First-principles data

According to DFT-r2SCAN, Pd₈Si₂P in C2/m, monoclinic has a density of states at the Fermi level of 0.30 per eV per atom.
According to DFT-r2SCAN, BaPdGe in P2₁3, cubic has a density of states at the Fermi level of 0.22 per eV per atom.
At the r2SCAN+rVV10 level, Y₄SbSe₂ in Cmcm, orthorhombic shows a density of states at the Fermi level of 0.55 per eV per atom.
At the DFT-r2SCAN level, Li5Mg2Ag5 in C2/m shows a density of states at the Fermi level of 0.29 per eV per atom.
According to DFT-r2SCAN, Ta₂NbGa in P4/mmm, tetragonal has a density of states at the Fermi level of 0.41 per eV per atom.
At the DFT-r2SCAN level, TiWMn in Cmcm, orthorhombic shows a density of states at the Fermi level of 0.39 per eV per atom.
According to DFT-r2SCAN, CuAu2Zn6 in Immm has a density of states at the Fermi level of 0.29 per eV per atom.
According to DFT-r2SCAN, La₂RhPdP₂O₂ in P4̄m2, tetragonal has a density of states at the Fermi level of 0.36 per eV per atom.